Computed values

When the etch step (*Ge)2(*GeH)Si(OH) + H2O(g) → (*Ge)(*GeH)Si(OH)2 + *GeH (H2O breaking the Si-Ge back bond) on Si<sub>0.5</sub>Ge<sub>0.5</sub>(100) with each Si–Ge dimer capped by OH at Si and H at Ge, alternating sides along the row (at the Si that starts bonded to O at 1.66, Ge at 2.38, Ge at 2.39 and Ge at 2.46 Å, whose 2.39 Å bond breaks, 1.22 nm² cell) is calculated with r2SCAN+rVV10 (remark: its k-points omit Γ, so the gap may be too wide; one random arrangement of the alloy), the highest occupied orbital energy of the initial slab on the absolute vacuum scale is -4.72 eV and the vacuum-referenced lowest unoccupied eigenvalue of the slab prior to the step is -3.23 eV.

We ran r2SCAN+rVV10 on the etch step *OH + *OH → *O + H2O(g) (H2O forming from OH and a neighbouring OH; once the site has reacted with 2 HF) on bare rutile GeO2(110) (1.07 nm² cell) (remark: sensitive to the slab's thickness; the initial surface may have a lower form) and found that its highest occupied orbital energy of the initial slab on the absolute vacuum scale is -8.17 eV and its vacuum-referenced lowest unoccupied eigenvalue of the slab prior to the step is -5.83 eV.

We ran r2SCAN+rVV10 on the reaction O-H* + TiCl4 → O-TiCl3* + HCl (first ligand exchange) on hydroxylated α-phase Al<sub>2</sub>O<sub>3</sub>(1-102) at 4.1 terminal plus 4.1 bridging OH per nm² (1.22 nm² cell) (remark: other bonds change too) and found that its post-reaction HOMO level of the slab relative to E<sub>vac</sub> (any gaseous by-product removed) is -7.26 eV, its position of the reacted slab's lowest empty electronic state relative to E<sub>vac</sub> after release of any product gas is -4.32 eV and its outward dipole moment change Δμ per cell after the reaction step, relative to the surface before it, excluding any gas-phase product is -0.61 e Å.

When the reaction O-B(NMe2)2* + H2O → O-B(NMe2)(OH)* + HNMe2 (co-reactant's ligand exchange; following O-H* + B(NMe2)3 → O-B(NMe2)2* + HNMe2; the grafted B is bonded to one O of the surface) on (101) face of α-cristobalite (SiO<sub>2</sub>) bearing 4.9 single silanols (≡Si–OH) per square nanometre (1.63 nm² cell) is calculated with r2SCAN+rVV10, the top of the slab's occupied states referenced to vacuum before the step is -5.60 eV, the lowest unoccupied eigenvalue of the slab prior to the step (E<sub>vac</sub> = 0) is -0.97 eV and the Δμ<sub>⊥</sub> per cell (TS minus unreacted surface, positive toward vacuum) is 0.60 e Å.

We ran r2SCAN+rVV10 on the etch step (*Ge)SiHCl2 + HCl(g) → *GeH + SiHCl3(g) (HCl breaking the last Si-Ge back bond) on Ge(111) with a single hydrogen atom chemisorbed on each first-layer germanium atom (1.25 nm² cell) (remark: its k-points omit Γ, so the gap may be too wide) and found that its highest occupied orbital energy of the initial slab on the absolute vacuum scale is -4.91 eV, its vacuum-referenced lowest unoccupied eigenvalue of the slab prior to the step is -3.42 eV and its E<sub>HOMO</sub> of the reacted slab (E<sub>vac</sub> = 0, any gas product removed) is -4.69 eV.

We ran r2SCAN+rVV10 on the reaction NH3(g) + Cl* → NH2* + HCl(g) (exchange with a surface group; the molecule's H atom bonds to the surface group's Cl atom, and the rest of the molecule stays on the surface) at a surface Al atom on otherwise pristine AlN(11-20) surface (a neighbouring N bears H, 1.07 nm² cell) (remark: its k-points omit Γ, so the gap may be too wide) and found that its top of the slab's occupied states referenced to vacuum before the step is -6.22 eV, its lowest unoccupied eigenvalue of the slab prior to the step (E<sub>vac</sub> = 0) is -2.64 eV, its post-reaction HOMO level of the slab relative to E<sub>vac</sub> (any gaseous by-product removed) is -5.50 eV and its position of the reacted slab's lowest empty electronic state relative to E<sub>vac</sub> after release of any product gas is -2.07 eV.

When the etch step (*NH)(*O)Si(OH)2 + H2O(g) + H2O(g) → (*O)Si(OH)3 + *NH2 + H2O(g) (H2O breaking the Si-N back bond, with a second H2O as the proton's relay; once the site has reacted with 1 H2O) on a-Si<sub>2</sub>N<sub>2</sub>O (1.7 NH<sub>2</sub> nm⁻², 3.4 OH nm⁻², 3.4 NH nm⁻²) (at the Si that starts bonded to O at 1.62, O at 1.63, O at 1.66 and N at 1.71 Å, whose 1.71 Å bond breaks, 1.18 nm² cell) is calculated with r2SCAN+rVV10 (remark: one patch of a glass that a learned potential made; one site of one small amorphous model; the surface is metastable, as it has a lower form), the highest occupied orbital energy of the initial slab on the absolute vacuum scale is -5.32 eV and the vacuum-referenced lowest unoccupied eigenvalue of the slab prior to the step is -0.93 eV.